r2SCAN with HSE06 band edges gives Sn incorporated on the As sublattice (Sn_{As}) in Ta4Co5As5 (space group I-4, no. 82) (on the 8g position, fractional coordinates 0.09, 0.21, 0.75) (remark: further charges may be stable) a zero-phonon line for hole capture in charge state -1 of 0.95 eV, a Franck–Condon relaxation energy on hole trapping by the -1 charge state of 0.25 eV, a mean phonon energy Eph for capture of a hole by the -1 charge state of 27 meV, a lower bound on the Huang–Rhys factor S for hole capture in charge state -1 of 9.2, a classical barrier ΔEb for non-radiative hole capture in the -1 charge state of 0.48 eV and a PL band maximum ħω_max for radiative capture of a VBM hole in charge state -1 of 0.70 eV.

r2SCAN+rVV10 with HSE06 band edges gives Br incorporated on the S sublattice (Br_{S}) in BS2 (space group P21/c, no. 14) (4e (0.24, 0.03, 0.27)) a zero-phonon line for hole capture in charge state -1 of 1.67 eV, a Franck–Condon relaxation energy on hole trapping by the -1 charge state of 0.16 eV, a mean phonon energy Eph for capture of a hole by the -1 charge state of 68 meV, a classical barrier ΔEb for non-radiative hole capture in the -1 charge state of 3.46 eV, a PL band maximum ħω_max for radiative capture of a VBM hole in charge state -1 of 1.51 eV and a luminescence band width at room temperature for capture of a hole by the defect with charge -1 of 0.27 eV.